First-principles data

Na₂RbGd₃S₆ (C2/m, #12) | B1WC | magnetization M: 1.75 μ_B/atom
In₂Ca₂I₅Cl (Amm2, #38) | evGW@r2SCAN | calculated band gap: 4.89 eV
MoW₂Ta₃ (P4/mmm, #123) | DFT (PBEsol) | single-crystal elastic constant C33: 393.2 GPa | single-crystal elastic constant C44: 65.34 GPa | Hill-averaged Poisson ratio: 0.362 | vL (polycrystal): 4.619 km s⁻¹ | polycrystalline transverse sound velocity: 2.148 km s⁻¹ | Debye temperature from elastic constants: 283.1 K
SiO₂ (P6₃22, #182), ε_[0001] = +2.4%, uniaxial | hybrid DFT (HSE06) | calculated band gap: 7.26 eV [expt.: unstrained SiO2 (phase not stated): band gap 8.95 eV]
Ga₆P₃SbAs₂ (Cm, #8) | PBEsol+D3(BJ) (remark: doubtful: it includes the strain energy of another functional's geometry) | formation enthalpy: -0.23 eV atom⁻¹
BSi₂As (I4̄2d, #122), under biaxial strain of +1.5% in the (001) plane | PBE0 | calculated Eg^dir: 1.267 eV
Si2CGe (I-42d), -0.75% biaxial strain in the (001) plane | DFT-LDA | strain energy per atom: 1.278 meV/atom | average in-plane normal stress (+ tensile, − compressive): -1.864 GPa
AlIn₃P₂As₂ (Amm2, #38), ε_[001] = +1%, uniaxial | PET-OMAD-S (machine-learned potential) | lowest Γ-point phonon frequency excluding acoustic modes (imaginary reported as negative): 43.37 cm^-1
MgCuAgSiTe₄ (I4̄, #82) | DFT (PBEsol) | lowest Γ-point phonon frequency excluding acoustic modes (imaginary reported as negative): 35.13 cm^-1
Mn₂SrC₂ (I4/mmm, #139) | DFT (r2SCAN) | magnetization M: 0.82 μ_B/atom
Ga₂Au₂Te₃Se (C2, #5) | DFT (PBEsol) | Voigt–Reuss–Hill shear modulus: 20.00 GPa | VRH Young's modulus: 53.73 GPa | maximum zone-centre vibrational frequency of the computational cell: 213.2 cm^-1 | Hill-averaged Poisson ratio: 0.343 | vL (polycrystal): 3.375 km s⁻¹ | polycrystalline transverse sound velocity: 1.650 km s⁻¹
Al₃Rh₂Ta (P4/mmm, #123) | SCAN (remark: doubtful: it includes the strain energy of another functional's geometry) | formation enthalpy: -0.97 eV atom⁻¹
Ga₄NAs₂Sb (I4̄2m, #121) | TASK | calculated band gap: 0.96 eV
MgCuO2 (Cmme), -3% uniaxial strain along [010] | DFT (r2SCAN) | mean density of states in a window of roughly ±0.2 eV centred on EF: 0.244 states/eV per atom | strain energy per atom: 6.976 meV/atom | σ (uniaxial, tension positive): -8.195 GPa
CuNiSb₂ (P3̄m1, #164), under biaxial strain of -1% in the (112̄0) plane | hybrid DFT (HSE06) | calculated band gap: 0.00 eV
BaAg2SnTe4 (I222) | hybrid DFT (HSE06) (remark: without LO-TO splitting) | top zone-centre optical mode: 191 cm^-1
ZnCdTe2 (Cm) | hybrid DFT (HSE06) | volume: 32.0 Å³/atom
CdSr₂I₆ (P3̄1m, #162) | DFT-LDA | calculated band gap: 2.21 eV
Al₃CuTa₂ (R3̄m, #166) | MACE-MPA-0 (machine-learned potential) | incompressibility: 179 GPa
Ru₃Ta (P6₃/mmc, #194) | MACE-MPA-0 (machine-learned potential) | volume: 14.9 Å³/atom
Ga₂MgSe₃Te (P1, #1) | DFT (r2SCAN) | lowest Γ-point phonon frequency excluding acoustic modes (imaginary reported as negative): 70.68 cm^-1 | direction-averaged optical dielectric constant: 6.297 | static refractive index n(0) averaged over directions: 2.509
NiCoIr₂ (C2/m, #12) | MS0 | mean density of states in a window of roughly ±0.2 eV centred on EF: 0.957 states/eV per atom | average Fermi velocity: 3.766 10⁵ m/s | DOS spin polarization near EF: 6.04 % | largest on-site spin moment: 1.733 Bohr magnetons
NaSbN₂ (R3̄m, #166) | DFT-LDA | volume: 12.1 Å³/atom
CoPd5 (P-62m), +2.25% biaxial strain in the (10-10) plane | optB88-vdW+SOC | magnetization M: 0.63 μ_B/atom
Ti3C (Cmmm) | hybrid DFT (HSE06) | lowest Γ-point phonon frequency excluding acoustic modes (imaginary reported as negative): 198.4 cm^-1
Mg₃ZnS₃Se (R3m, #160) | PET-OMat-S (machine-learned potential) | volume: 23.3 Å³/atom
Ta₂AsP₃ (P1, #1) | hybrid DFT (HSE06) (remark: doubtful: it includes the strain energy of another functional's geometry) | enthalpy of mixing ΔH_mix from the C2/m end members TaAs₂ and TaP₂: 6.535 meV/atom
CoAlLi₂O₄ (P2/m, #10) | PET-OMat-S (machine-learned potential) | Voigt–Reuss–Hill shear modulus: 81.55 GPa | VRH Young's modulus: 203.6 GPa | Hill-averaged Poisson ratio: 0.248 | vL (polycrystal): 7.660 km s⁻¹ | polycrystalline transverse sound velocity: 4.433 km s⁻¹ | Debye temperature from elastic constants: 726.7 K
TiNH (F-43m) | hybrid DFT (HSE06) | lowest Γ-point phonon frequency excluding acoustic modes (imaginary reported as negative): 86.55 cm^-1
Al₄GeHfO₁₀ (Amm2, #38), at 5 GPa | PBEsol0+SOC | calculated band gap: 6.92 eV
KB₂NbO₆ (R3̄, #148) | N12 | volume: 12.6 Å³/atom
PbCO₂Cl (C2/m, #12), under biaxial strain of -2% in the (010) plane | DFT (r2SCAN) | strain energy per atom: 3.938 meV/atom | average in-plane normal stress (+ tensile, − compressive): -2.022 GPa